Calculated properties

With r2SCAN+rVV10, we obtain for a substrate-free HfO2 film 5 cation layers thick, cut parallel to the (211) plane of the antipolar Pbca crystal (indexed on a 10.0 × 5.2 × 5.0 Å cell, at +3% biaxial strain, bare) (remark: this method missed its lab check) a cation interlayer relaxation Δd_1,2 vs. bulk (counted from the higher-E_vac surface) of 0.1 %, a cation interlayer relaxation Δd_2,3 vs. bulk (counted from the higher-E_vac surface) of -1.0 %, a cation interlayer relaxation Δd_3,4 vs. bulk (counted from the higher-E_vac surface) of -0.4 % and a cation interlayer relaxation Δd_4,5 vs. bulk (counted from the higher-E_vac surface) of 0.0 %.
Calculations on an unsupported 8-cation-layer (101) slab cleaved from ferroelectric o-ZrO2 (Pca21) (polar axis c, with 4 H2O taken up on each face per 37 Å² cell) with r2SCAN+rVV10 (remark: not checked against measurements; it may have no barrier to the lower form; only metastable) yield a percentage change from bulk in the separation of cation layers 1 and 2 (labelled from the positively polarised face) of -6.1 %, a percentage change from bulk in the separation of cation layers 2 and 3 (labelled from the positively polarised face) of 2.3 %, a percentage change from bulk in the separation of cation layers 3 and 4 (labelled from the positively polarised face) of 1.5 %, a percentage change from bulk in the separation of cation layers 4 and 5 (labelled from the positively polarised face) of 0.7 %, a percentage change from bulk in the separation of cation layers 5 and 6 (labelled from the positively polarised face) of 1.2 % and a percentage change from bulk in the separation of cation layers 6 and 7 (labelled from the positively polarised face) of 0.7 %.
With r2SCAN+rVV10, we obtain for a free-standing (101) film of 5 cation layers cut from tetragonal (P42/nmc) Hf0.5Zr0.5O2 (indexed on a 3.6 × 3.6 × 5.2 Å cell, Hf and Zr in alternate planes, with 4 H2O taken up on each face per 45 Å² cell) (remark: not checked against measurements; it may have no barrier to the lower form; sensitive to the arrangement of H; only metastable) a cation interlayer relaxation Δd_1,2 vs. bulk (counted from the higher-E_vac surface) of 1.1 %, a cation interlayer relaxation Δd_2,3 vs. bulk (counted from the higher-E_vac surface) of 0.4 %, a cation interlayer relaxation Δd_3,4 vs. bulk (counted from the higher-E_vac surface) of 0.4 % and a cation interlayer relaxation Δd_4,5 vs. bulk (counted from the higher-E_vac surface) of 1.1 %.
With r2SCAN+rVV10, we obtain for a free-standing (112) film of 10 cation layers cut from anatase (I41/amd) TiO2 (bare) (remark: this method missed its lab check) an interlayer relaxation between cation layers 1 and 2 relative to the bulk (numbered from the surface, averaged over both faces) of -2.0 %, an interlayer relaxation between cation layers 2 and 3 relative to the bulk (numbered from the surface, averaged over both faces) of -0.3 %, an interlayer relaxation between cation layers 3 and 4 relative to the bulk (numbered from the surface, averaged over both faces) of -0.3 %, an interlayer relaxation between cation layers 4 and 5 relative to the bulk (numbered from the surface, averaged over both faces) of -0.1 % and an interlayer relaxation between cation layers 5 and 6 relative to the bulk (numbered from the surface, averaged over both faces) of -0.1 %.